Calculated properties

HSE06 run on CsGaThS4 [P21/m] finished: computed band gap = 3.0 eV
HSE06 run on Na2Cr(CO3)(PO4) [P21/m] finished: computed band gap = 5.3 eV